Computed values

DD-r2SCANH with spin-orbit coupling run on α-LiGaO2 (#166) finished: excess of the least direct gap over the band gap by DD-r2SCANH = 0.21 eV
DD-r2SCANH with spin-orbit coupling run on Ga2 Mg1 Te4 (#82) finished: excess of the least direct gap over the band gap by DD-r2SCANH = 0.31 eV
DD-r2SCANH with spin-orbit coupling run on CsLiO (P21/c) finished: excess of the least direct gap over the band gap by DD-r2SCANH = 0.00 eV
DD-r2SCANH with spin-orbit coupling run on palmierite-type Sr3V2O8 finished: excess of the least direct gap over the band gap by DD-r2SCANH = 0.20 eV
DD-r2SCANH with spin-orbit coupling run on Cu1 F6 P1 (#148) finished: excess of the least direct gap over the band gap by DD-r2SCANH = 0.00 eV
DD-r2SCANH with spin-orbit coupling run on cassiterite (SnO2) finished: excess of the least direct gap over the band gap by DD-r2SCANH = 0.00 eV
DD-r2SCANH with spin-orbit coupling run on K12Hg2AsTe5 (R-3m) finished: excess of the least direct gap over the band gap by DD-r2SCANH = 0.03 eV
DD-r2SCANH run on N2 O3 Si3 (#36) finished: excess of the least direct gap over the band gap by DD-r2SCANH = 0.06 eV
DD-r2SCANH with spin-orbit coupling run on InBH4 (P42/nmc) finished: excess of the least direct gap over the band gap by DD-r2SCANH = 0.04 eV
DD-r2SCANH with spin-orbit coupling run on Ag1 Ga1 Mg2 Se4 (#121) finished: excess of the least direct gap over the band gap by DD-r2SCANH = 0.00 eV
DD-r2SCANH run on wurtzite MgS (#186) finished: excess of the least direct gap over the band gap by DD-r2SCANH = 0.00 eV
DD-r2SCANH with spin-orbit coupling run on H9 La1 Sr3 (#51) finished: excess of the least direct gap over the band gap by DD-r2SCANH = 0.00 eV
DD-r2SCANH with spin-orbit coupling run on Mg3 S1 Se2 (#36) finished: excess of the least direct gap over the band gap by DD-r2SCANH = 0.00 eV
DD-r2SCANH with spin-orbit coupling run on Na1 Sb1 Se2 (#14) finished: excess of the least direct gap over the band gap by DD-r2SCANH = 0.01 eV
DD-r2SCANH with spin-orbit coupling run on Cu1 Hf1 Rb1 S3 (#63) finished: excess of the least direct gap over the band gap by DD-r2SCANH = 0.00 eV
DD-r2SCANH with spin-orbit coupling run on zircon-type BiVO4 finished: excess of the least direct gap over the band gap by DD-r2SCANH = 0.00 eV
DD-r2SCANH with spin-orbit coupling run on zinc-blende AlAs finished: excess of the least direct gap over the band gap by DD-r2SCANH = 0.87 eV
DD-r2SCANH with spin-orbit coupling run on Ag2 Bi2 Ca2 Ge2 H2 O2 S7 (#11) finished: excess of the least direct gap over the band gap by DD-r2SCANH = 0.06 eV
DD-r2SCANH with spin-orbit coupling run on Mg1 Se1 (#65) finished: excess of the least direct gap over the band gap by DD-r2SCANH = 0.04 eV
DD-r2SCANH with spin-orbit coupling run on Be1 Te2 Zn1 (#122) finished: excess of the least direct gap over the band gap by DD-r2SCANH = 0.07 eV
DD-r2SCANH with spin-orbit coupling run on Al3 Ba1 Li1 N4 (#88) finished: excess of the least direct gap over the band gap by DD-r2SCANH = 0.14 eV
DD-r2SCANH with spin-orbit coupling run on Ge1 S1 (#11) finished: excess of the least direct gap over the band gap by DD-r2SCANH = 0.19 eV
DD-r2SCANH with spin-orbit coupling run on Ca2 O6 Pb1 Zr1 (#146) finished: excess of the least direct gap over the band gap by DD-r2SCANH = 0.02 eV
DD-r2SCANH with spin-orbit coupling run on Mo1 S6 W2 (#63) finished: excess of the least direct gap over the band gap by DD-r2SCANH = 0.00 eV
DD-r2SCANH with spin-orbit coupling run on CuBe2AlTe4 (I-42m) finished: excess of the least direct gap over the band gap by DD-r2SCANH = 0.14 eV
DD-r2SCANH with spin-orbit coupling run on Cu1 Lu1 Se2 (#156) finished: excess of the least direct gap over the band gap by DD-r2SCANH = 0.34 eV
DD-r2SCANH with spin-orbit coupling run on Tl3PbAl7S13 (R3c) finished: excess of the least direct gap over the band gap by DD-r2SCANH = 0.00 eV
DD-r2SCANH with spin-orbit coupling run on Cu2 S4 Sc1 Y1 (#11) finished: excess of the least direct gap over the band gap by DD-r2SCANH = 0.14 eV
DD-r2SCANH with spin-orbit coupling run on Cu2 Rb2 Te4 Zr1 (#21) finished: excess of the least direct gap over the band gap by DD-r2SCANH = 0.24 eV
DD-r2SCANH with spin-orbit coupling run on Lu8 O21 Si4 (#1) finished: excess of the least direct gap over the band gap by DD-r2SCANH = 0.11 eV
DD-r2SCANH run on Ca5 O13 V3 (#174) finished: excess of the least direct gap over the band gap by DD-r2SCANH = 0.02 eV
DD-r2SCANH with spin-orbit coupling run on B3 Li1 O9 Si1 Sr2 (#176) finished: excess of the least direct gap over the band gap by DD-r2SCANH = 0.33 eV